Calculated properties

Compound; Space group; System; Theory; Result
C2PtS2Sr5; #47; -; r2SCAN; average volume per atom 27.9 A^3/atom
Rh2VO6; P42/mnm; -; r2SCAN; "shear modulus 97 GPa; E 259 GPa"
NiS5Zn3; #4; -; r²SCAN+rVV10; "density ρ 4.25 g/cm³; decomposition energy (negative if stable) 38 meV per atom; cohesive energy 3.58 eV atom⁻¹"
NiO5Te2; #62; -; r²SCAN+U; "shear modulus 27 GPa; E 70 GPa"
AlIr3LiSn2Ta3; #44; -; r2SCAN; magnetic moment 0.00 μB per atom
Ag3Ga2P3; #1; -; r²SCAN+rVV10; average volume per atom 19.0 A^3/atom
LiMn3O4; #65; -; r²SCAN+U; magnetic moment 0.00 μB per atom
MgCo; P4/nmm; -; r2SCAN; magnetic moment 0.89 μB per atom
ScMn2Ir3Si3; Pnma; -; r2SCAN; "largest local moment 3.86 μB; magnetisation μ0M 0.67 T; magnitude of the spin polarisation of the Fermi-level density of states 3 %; FM stabilisation energy against the most favourable competing order 16 meV per magnetic atom"
CrTaTi; #5; -; r2SCAN; "density ρ 9.62 g/cm³; decomposition energy (negative if stable) 52 meV per atom; cohesive energy 5.33 eV atom⁻¹; N(EF) 0.74 per eV per atom"
Sc2SnS4; Cmc21; -; the learned potential PET-MAD, at its own relaxed structure and not DFT's; "mean atomic volume of the MLFF-optimized structure 21.53 A^3/atom; MLFF-predicted E_form after MLFF relaxation -1.685 eV atom⁻¹; machine-learned force field energy above the hull of competing phases at MLFF-optimised geometries 26 meV per atom"
CdZnS2; Pmc21; (110) surface; r2SCAN; surface energy per unit area 0.43 J/m2
TiGe3; I4/mmm; -; r2SCAN; average volume per atom 18.4 A^3/atom
BeCr2NiO5; #55; -; r2SCAN; average volume per atom 9.4 A^3/atom
PbPd9; #123; -; r2SCAN; "density ρ 12.32 g/cm³; decomposition energy (negative if stable) 16 meV per atom; cohesive energy 4.08 eV atom⁻¹; N(EF) 1.08 per eV per atom"
Ir2S3; R-3c; -; r²SCAN+rVV10; magnetic moment 0.00 μB per atom
FeO6Si2Sr; #2; -; r²SCAN+U; average volume per atom 11.8 A^3/atom
Cu3IrMn3Te; #12; -; r2SCAN; average volume per atom 14.4 A^3/atom
Co9DyLu2; #166; -; r2SCAN; "density ρ 10.15 g/cm³; decomposition energy (negative if stable) 2 meV per atom; N(EF) 1.01 per eV per atom"
SbCN2S2F6; P-1; -; HSE06; calculated band gap 3.36 eV
Mn3SiZr2; #194; double counting: fixed, bands: r2scan, kelvin: 600; r²SCAN+DMFT at 600 K with a fixed double counting, paramagnetic; "paramagnetic DMFT band gap 0.0 eV; maximum persistent local moment μ_loc (one Cartesian component, paramagnetic DMFT) 1.27 μB; max. local √⟨m_z²⟩ (DMFT) 2.40 μB"
AlPO4; Pna21; -; r²SCAN+rVV10; magnetic moment 0.00 μB per atom
Cs3Se3Si; #12; -; r2SCAN; formation enthalpy -1.25 eV atom⁻¹
O3ThZn(021); #62; -; r2SCAN; surface energy per unit area 1.23 J/m2